Simulation summary

We ran DFT (r2SCAN) on a (110) slab of Pd2AuBi (~9 Å thick, outermost Au replaced by Cu) (remark: doubtful) and found that its N(E) within ~0.2 eV of EF is 0.458 states/eV per atom. We ran TASK on a (0001) slab of IrZn2Ge (~8 Å thick, indexed on the ordered crystal's axes, outermost Zn replaced by Cd) and found that its N(E) within ~0.2 eV of EF is 0.149 states/eV per atom. When the (110) surface of Sc4RhPd3 in P4/mmm (11.3 Å film) is calculated with hybrid DFT (HSE06) (remark: doubtful), the N(E) within ~0.2 eV of EF is 0.492 states/eV per atom. We ran r2SCAN+SOC on Pt2AuTe3(0001) in P-3m1, No. 164 (10.2 Å slab) and found that its N(E) within ~0.2 eV of EF is 0.336 states/eV per atom. We ran hybrid DFT (HSE06) on the (110) surface of RhNi3Al4 in P4/mmm (4.1 Å film) (remark: doubtful) and found that its N(E) within ~0.2 eV of EF is 0.483 states/eV per atom. We ran DFT (PBEsol) on the (110) surface of In2SbSe in P4/mmm (8.9 Å film) (remark: doubtful) and found that its N(E) within ~0.2 eV of EF is 0.255 states/eV per atom. When Ti3TaC2N2 in R-3m, No. 166 is calculated with SCAN+rVV10, the N(E) within ~0.2 eV of EF is 0.350 states/eV per atom. When NbCoGe(0 0 1) in Pnma, No. 62 (3.5 Å slab) is calculated with DFT (PBEsol), the N(E) within ~0.2 eV of EF is 1.324 states/eV per atom. We ran HISS on ScGa(1 0 0) in Cmcm, No. 63 (11.9 Å slab) and found that its N(E) within ~0.2 eV of EF is 0.735 states/eV per atom. When TiMo3 in Cmmm, No. 65 is calculated with r2SCAN+SOC, the N(E) within ~0.2 eV of EF is 0.835 states/eV per atom and the ⟨vF⟩ is 4.564 10⁵ m/s. We ran DFT (r2SCAN) on a (110) slab of Ti4FeNi (~8 Å thick, outermost Fe replaced by Cu) and found that its N(E) within ~0.2 eV of EF is 0.949 states/eV per atom. We ran DFT (r2SCAN) on FeCo5Al4 in P4/mmm, No. 123 and found that its N(E) within ~0.2 eV of EF is 0.264 states/eV per atom, its electron spin polarization in an energy window around EF is 34.50 %, its Hill shear modulus is 66.63 GPa, its VRH Young's modulus is 175.6 GPa, its elastic constant C11 is 254.3 GPa and its elastic constant C12 is 81.11 GPa. When VMo8(1 1 0) in I4/mmm, No. 139 (13.2 Å slab) is calculated with LDA (VWN), the N(E) within ~0.2 eV of EF is 0.753 states/eV per atom. We ran DFT (PBEsol) on ZrCoSi3(1 0 0) in Cmmm, No. 65 (3.8 Å slab) and found that its N(E) within ~0.2 eV of EF is 0.774 states/eV per atom, its electron spin polarization in an energy window around EF is -17.75 % and its largest on-site spin moment is 0.522 μ_B. We ran r2SCAN+SOC on ordered Hf0.5Zr0.5B2(11-20) in P6/mmm, No. 191 (6.3 Å slab) and found that its N(E) within ~0.2 eV of EF is 0.368 states/eV per atom. When Co3Cu2 in R-3m, No. 166 is calculated with r2SCAN+rVV10, the N(E) within ~0.2 eV of EF is 0.558 states/eV per atom, the electron spin polarization in an energy window around EF is -51.61 % and the largest on-site spin moment is 1.906 μ_B.